Computed values

copper (Cu) (No. 225), substitutional In-Pd pair (both on Cu sites), periodic simulation cell of 108 sites by RPBE on rescaled r²SCAN geometries (remark: not checked against measurements; only an order of magnitude, with no vibrational entropy) => base-10 logarithm of the mass-action constant for pair formation at 100 °C (dilute solution, concentrations per host atom) 2.5, base-10 logarithm of the mass-action constant for pair formation at 400 °C (dilute solution, concentrations per host atom) 2.1